formula & system & method & remark & log10 of the total unimolecular decomposition rate constant in s⁻¹ at 400 °C, one-step channels \\
\hline
gaseous Al(CH3CH(CH2)CH3)2(Me-amd) & 10 Pa in 100 Pa of N2, Me-amd: N,N'-dimethylacetamidinate & unimolecular rate theory on r2SCAN-D4//PBE0-D3(BJ) & the same calculation in ωB97M-V missed its lab check on main-group rates; faster routes may be missing & -1.4 \\